Simulation summary

PBE0-D3(BJ)//ωB97X-D3(BJ) gives fragmentation of a free BrCl molecule into the Br⁻ anion and atomic chlorine upon electron capture (remark: not checked against measurements) a thermochemical threshold at 0 K of -1.02 eV.
CCSD(T)//ωB97X-D3(BJ) predicts that the gas-phase EI fragmentation Ir(OAc) + e⁻ → [OAc]⁺ (rearrangement ion) + Ir + 2e⁻ (remark: not checked against measurements; a ground state's spin is unsure) has a thermochemical threshold at 0 K of 10.84 eV.
r2SCAN-D4//ωB97X-D3(BJ) gives the gas-phase dissociative ionization e⁻ + CHBr2 → CBr2⁺ + H + 2 e⁻ (remark: not checked against measurements) a thermochemical threshold at 0 K of 12.37 eV.
r2SCAN-D4//ωB97X-D3(BJ) predicts that the gas-phase dissociative electron attachment e⁻ + SiMe2(NHSiMe3) → SiMe2 + NHSiMe3⁻ (remark: not checked against measurements) has a thermochemical threshold at 0 K of 2.18 eV.
CCSD(T)//ωB97X-D3(BJ) predicts that the gas-phase dissociative electron attachment e⁻ + 4-MeC6H4NH2 → C6H6N (SMILES Nc1cc[c]cc1) + CH3⁻ (parent molecule: 4-methylaniline) (remark: not checked against measurements) has a thermochemical threshold at 0 K of 4.36 eV.
CCSD(T)//ωB97X-D3(BJ) gives the gas-phase DEA reaction Ir(O)H2 + e⁻ → Ir(O)H⁻ + H (remark: not checked against measurements; some of this molecule's thresholds have a large triples correction) a thermochemical threshold at 0 K of 0.77 eV.
CCSD(T)//ωB97X-D3(BJ) predicts that the gas-phase dissociative electron attachment e⁻ + SiH3(CH2Ph) → SiH3⁻ + CH2Ph (remark: not checked against measurements) has a thermochemical threshold at 0 K of 1.84 eV.
r2SCAN-D4//ωB97X-D3(BJ) gives dissociative ionization of gaseous GaF(NH2) to GaF⁺ + NH2 + 2e⁻ by electron impact (remark: not checked against measurements) a thermochemical threshold at 0 K of 11.74 eV.